First-principles data

gaseous AlH2(SiH3), name: dihydrido(silyl)aluminium by G0W0@ωB97X-D3(BJ)//ωB97X-D3(BJ) (remark: not checked against measurements) → binding energy of occupied level 2 (counted from the highest, with levels of like energy grouped) 11.4 eV, binding energy of occupied level 3 (counted from the highest, with levels of like energy grouped) 12.6 eV, binding energy of occupied level 4 (counted from the highest, with levels of like energy grouped) 14.4 eV, binding energy of occupied level 5 (counted from the highest, with levels of like energy grouped) 17.9 eV